Calculated properties

Formula	Space group	Case	Functional	Remark	Result
intermetallic Ta3Ru	P4/mmm	Ag(Ru) center, 1 in every 8 substituted	r2SCAN meta-GGA	doubtful: it includes the strain energy of another functional's geometry	substitutional energy 2.64 eV
FrAlPo2	C2/c	(100) surface, 11.2 Å film	DFT (PBEsol)	-	conduction band minimum below the vacuum level 2.93 eV
Ga3Al2P4Sb	R3m	(11-20) surface, 3.9 Å film	r2SCAN+SOC	-	computed direct band gap 2.227 eV
B3CsH3	Fm-3m	C(B) center, 1 in every 24 substituted	TM	doubtful: it includes the strain energy of another functional's geometry	substitutional energy 2.52 eV